Calculations on a neutral vacancy on the Zr sublattice in Li1 O23 Sc1 Zr11 in P1, #1 with r2SCAN meta-GGA yield a change of the net moment by a vacancy of 0.00 μB.
Calculations on a neutral vacancy on the O sublattice in O26 Pb5 Ru8 in R-3m, #166 with r2SCAN meta-GGA yield a change of the net moment by a vacancy of 1.1 μB.
With r2SCAN meta-GGA, we obtain for a neutral vacancy on the Ga sublattice in ordered RhGa0.5Al0.5 in Fm-3m, #225 a change of the net moment by a vacancy of 0.00 μB.
Calculations on a neutral Cu vacancy in CuAlGeSiP4 in Pc with r2SCAN meta-GGA yield a change of the net moment by a vacancy of 0.00 μB.
With r2SCAN+rVV10, we obtain for a neutral Mo vacancy in Mo4SiSe8 in F-43m a change of the net moment by a vacancy of 0.00 μB.
Calculations on a neutral vacancy on the Fe sublattice in Al4 Fe1 Os1 in I41/amd, #141 with r2SCAN meta-GGA yield a change of the net moment by a vacancy of 0.00 μB.
Calculations on a neutral vacancy on the Ga sublattice in Be2 Cu1 Ga1 Se4 in I-4, #82 with r2SCAN meta-GGA yield a change of the net moment by a vacancy of 2.43 μB.
With r2SCAN meta-GGA, we obtain for a neutral vacancy on the Fe sublattice in Al2 Fe1 Ni1 in Fm-3m, #225 a change of the net moment by a vacancy of 1.48 μB.
Calculations on a neutral vacancy on the O sublattice in O7 Pd2 Pr2 in Fd-3m, #227 with r2SCAN meta-GGA (remark: 4f moments left out) yield a change of the net moment by a vacancy of 0.00 μB.
With r2SCAN+rVV10, we obtain for a neutral vacancy on the As sublattice in As1 Os1 Se1 in P21/c, #14 a change of the net moment by a vacancy of 0.98 μB.
Calculations on a neutral vacancy on the In sublattice in Ba3 In2 O6 in I4/mmm, #139 with r2SCAN meta-GGA yield a change of the net moment by a vacancy of 1 μB.
Calculations on a neutral vacancy on the Fe sublattice in Co3 Fe1 Ga4 in Im-3m, #229 with r2SCAN meta-GGA yield a change of the net moment by a vacancy of -0.87 μB.
Calculations on a neutral vacancy on the O sublattice in Al1 B2 Ga1 O6 in P2/c, #13 with r2SCAN meta-GGA yield a change of the net moment by a vacancy of 0.00 μB.
With r2SCAN meta-GGA, we obtain for a neutral vacancy on the O sublattice in Cu5 O12 Ta4 in C2/m, #12 a change of the net moment by a vacancy of -2.03 μB.
With r2SCAN meta-GGA, we obtain for a neutral O vacancy in GaAsO4 in P2/c a change of the net moment by a vacancy of 0.00 μB.
With r2SCAN meta-GGA, we obtain for a neutral vacancy on the C sublattice in C1 Nb1 Ta1 in P-3m1, #164 a change of the net moment by a vacancy of 0.00 μB.
With r2SCAN meta-GGA, we obtain for a neutral O vacancy in Y2CuScO6 in P-1 a change of the net moment by a vacancy of 2 μB.
With r2SCAN meta-GGA, we obtain for a neutral vacancy on the O sublattice in Cu3 Nb2 O8 in P-1, #2 a change of the net moment by a vacancy of 2 μB.
With r2SCAN meta-GGA, we obtain for a neutral vacancy on the Zn sublattice in Ag2 As3 O12 Tl1 Zn2 in I41/acd, #142 (remark: unsure) a change of the net moment by a vacancy of 0.00 μB.
With r2SCAN+rVV10, we obtain for a neutral vacancy on the O sublattice in Al3 La1 O12 Sn2 Sr2 in I41/acd, #142 a change of the net moment by a vacancy of 0.00 μB.
With r2SCAN+rVV10, we obtain for a neutral vacancy on the Te sublattice in Ba7 Bi3 K1 Te3 in R3, #146 a change of the net moment by a vacancy of 0.00 μB.
With r2SCAN meta-GGA, we obtain for a neutral vacancy on the Y sublattice in Be1 Rh3 Y1 in Pm-3m, #221 a change of the net moment by a vacancy of 0.00 μB.
With r2SCAN+U, we obtain for a neutral V vacancy in MgV3O4 in I4/mmm a change of the net moment by a vacancy of 2.03 μB.
With r2SCANh, we obtain for a neutral V vacancy in tetragonal zircon BiVO4 in I41/amd a change of the net moment by a vacancy of 1 μB.
With r2SCAN meta-GGA, we obtain for a neutral vacancy on the O sublattice in O14 Ru4 Tl3 in C2, #5 a change of the net moment by a vacancy of 0.56 μB.
Calculations on a neutral vacancy on the B sublattice in B1 Be2 F2 H4 N1 O3 in R3, #146 with r2SCAN+rVV10 yield a change of the net moment by a vacancy of 1 μB.
Calculations on a neutral vacancy on the O sublattice in Ga1 O4 Ta1 in I41md, #109 with r2SCAN meta-GGA yield a change of the net moment by a vacancy of 0.00 μB.
With r2SCAN meta-GGA, we obtain for a neutral vacancy on the O sublattice in Nb1 O4 Tl1 in P2/c, #13 a change of the net moment by a vacancy of 0.00 μB.
With r2SCAN+rVV10, we obtain for a neutral Te vacancy in CsAcTe2 in R-3m a change of the net moment by a vacancy of 0.00 μB.
Calculations on a neutral Ni vacancy in Ta3Ni4Pt2 in I4/mmm with r2SCAN meta-GGA yield a change of the net moment by a vacancy of 0.00 μB.
Calculations on a neutral vacancy on the Ni sublattice in Ni1 Pt3 V1 W1 in Pmmn, #59 with r2SCAN meta-GGA yield a change of the net moment by a vacancy of 0.16 μB.
With r2SCAN meta-GGA, we obtain for a neutral vacancy on the O sublattice in Mg2 O4 Ti1 in Pnma, #62 a change of the net moment by a vacancy of 0.00 μB.